Calculated properties

amorphous oxide with a metal composition of In:Ga:Zn = 2:1:1, metal with a share of the trapped electrons at interstitial H (charge -1; with two electrons trapped on metals) by r2SCAN ΔSCF (remark: not checked against measurements; a learned potential made the glass; some sites may ionize in a larger cell; some sites aren't minima in HSE06; most sites include a lasting rearrangement of the glass; most sites are probably less stable than at charge +1) -> 1σ width of the Ga 2p core-level shift (CLS) distribution for the 5 sites where that species is Ga 0.27 eV
amorphous oxide with a metal composition of In:Ga:Zn = 2:3:1, metal atom (of those within 4 Å) whose 1s level changes most at interstitial H (charge +1) by HSE06 ΔSCF on r2SCAN geometries (remark: not checked against measurements; a learned potential made the glass) -> 1σ width of the Ga 2p core-level shift (CLS) distribution for the 5 sites where that species is Ga 0.28 eV
non-crystalline Ga-Zn oxide of metal composition Ga:Zn = 5:1, nearest metal to an H on metal at an O vacancy holding one H (charge +1) by r2SCAN ΔSCF (remark: not checked against measurements; a learned potential made the glass; some sites include a lasting rearrangement of the glass) -> 1σ width of the Ga 2p core-level shift (CLS) distribution for the 6 sites where that species is Ga 0.18 eV